1. tetragonal LaSi2 (I4_1/amd), interstitial lanthanum (La_{i}), interstitial void site, not a split interstitial, lowest-energy configuration found: RPBE + dilute-defect thermodynamics (remark: not checked against measurements) effective formation energy at 300 °C in the stoichiometric crystal 7.37 eV, effective formation energy at 300 °C with 0.2 at.% excess La 5.93 eV, effective formation energy at 300 °C with 0.2 at.% excess Si 8.14 eV
2. short-circuited CoSi2/o-Hf0.5Zr0.5O2/CoSi2 heterostructure (polar Pca2_1 phase, Si-terminated electrodes, all layers (001)-oriented), 8 cation planes thick, ordered alloy, fluorite-type CoSi2 strained to fit the film, abrupt single-domain model, polarization counted from cubic fluorite, with 1 O removed for each outermost cation at its top interface, polarized toward the top interface: TASK on r2SCAN+rVV10 geometries (remark: the same calculation in HSE06 missed its lab check; the electrode is strained by up to 5.1%) electron injection barrier at the electrode from which the polarization points away 1.63 eV, electron SBH at the interface on the head side of the polarization vector 0.42 eV, Schottky barrier for holes ΦBp (P away from the contact) 3.66 eV, hole Schottky barrier height with polarization pointing toward the interface 4.87 eV
3. a-Al2O3 (7.2 OH/nm²), reaction C2H5O* + H* → EtOH at a full inhibitor layer of ethanol (bound by EtOH + OH* → C2H5O* + H2O; 5.4 per nm²), simulation cell cross-section 1.11 nm²: ωB97M-V//r2SCAN+rVV10 (remark: r2SCAN+rVV10 missed its lab check on layers' densities and losses; one patch of a glass that a learned potential made; the slab has a lower form) activation energy barrier 0.38 eV, E_rxn, adsorbed final state 0.00 eV, overall reaction energy to the desorbed, non-interacting products 0.90 eV, by-product desorption energy 0.90 eV
4. gas-phase reaction GaMe(NMe2)2 → Ga(NMe2)2 + Me: a collision-limit estimate on PBE0-D3(BJ) (remark: not checked against measurements) upper-bound log10 k(p→∞) at 200 °C, with k in s⁻¹ -16.4, upper-bound log10 k(p→∞) at 300 °C, with k in s⁻¹ -10.4, upper-bound log10 k(p→∞) at 400 °C, with k in s⁻¹ -6.2